When Ga on the Hg site (GaHg) (site 1 of 2) in monoclinic Cd3Hg2Zn2S7 (Cm) (site fraction 1/6) is calculated with PBEsol, the substitution energy is -0.71 eV. When P on the Se site (PSe) in rhombohedral Cu3NbS3Se (R3m) (site fraction 1/4) is calculated with r2SCAN, the substitution energy is 1.72 eV. When Pb on the Sn site (PbSn) in a sheet of SnPt2Se6 (site fraction 1/4) is calculated with r2SCAN-L (remark: doubtful: it includes the strain energy of another functional's geometry), the substitution energy is 0.85 eV. When In on the Ga site (InGa) in orthorhombic Ca5PdGa2 (Fmmm) (site fraction 1/8) is calculated with PET-OMAD-S (machine-learned potential), the substitution energy is 0.24 eV. We ran HSE06 on Pt on the Au site (PtAu) in tetragonal CaAu4Cd2 (I4/mmm) (site fraction 1/16) (remark: doubtful: it includes the strain energy of another functional's geometry) and found that its substitution energy is -0.26 eV. When As on the Si site (AsSi) in monoclinic Zr3Pd4Ge2Si2 (C2/m) (site fraction 1/6) is calculated with r2SCAN, the substitution energy is 0.57 eV. We ran r2SCAN+rVV10 on Fe on the Ni site (FeNi) in orthorhombic Rb2Co2NiS4 (Fmmm) (site fraction 1/4) (remark: doubtful: it includes the strain energy of another functional's geometry) and found that its substitution energy is 0.25 eV. We ran HSE06 on Ge on the P site (GeP) in orthorhombic CsGaP (Immm) (site fraction 1/10) (remark: doubtful: it includes the strain energy of another functional's geometry) and found that its substitution energy is 1.60 eV. When Hf on the Y site (HfY) in monoclinic YCuSe2 (P2_1/c) (site fraction 1/8) is calculated with r2SCAN, the substitution energy is 3.01 eV. We ran PBEsol on P on the Se site (PSe) (3-fold site) in monoclinic Bi2Se3O10 (C2/c) (site fraction 1/6) and found that its substitution energy is -3.54 eV. We ran r2SCAN on Cr substituting for Ni in L10 NiPt (P4/mmm) (1 in 16) and found that its substitution energy is -0.41 eV. When Mn substituting for V in NbVP (P31m) (1 in 9) is calculated with PBEsol, the substitution energy is 0.21 eV.